Calculated properties

crystal	case	functional	remark	result
freestanding (110)-oriented rutile SnO2 (P42/mnm) film 6 cation layers thick	(2×1) surface supercell, unpassivated, 2 N_O + 1 V_O per 43 Å², dopants in the subsurface (second) cation layer	r2SCAN+rVV10	not checked against measurements	mean N–cation coordination number 3; ⟨d_bond⟩ of N 2.030 Å; average Bader charge of N -1.54 e; distance between the two closest N atoms 3.43 Å; shortest N–V_O distance 2.17 Å; avg. bond-vector change (far from dopants) 0.01 Å
isolated slab with 6 metal-atom layers built from bulk P21/c ZrO2 in the (001) orientation	2×1 cell, bare, doped with 1 N for O and 1 F for O per 54 Å² cell, dopants in the outermost cation layer	r2SCAN+rVV10	not checked against measurements	mean N–cation coordination number 4; ⟨d_bond⟩ of N 2.130 Å; average Bader charge of N -1.68 e; mean F–cation coordination number 2; ⟨d_bond⟩ of F 2.160 Å; average Bader charge of F -0.79 e